formula; method; remark; activation enthalpy at 298 K (from separated reactants, singlet path) [kJ/mol]
addition reaction MoOCl4 + H2 → MoH(OH)Cl4 in the gas phase; r²SCAN-D4//ωB97X-D3(BJ); not checked against measurements; 207.8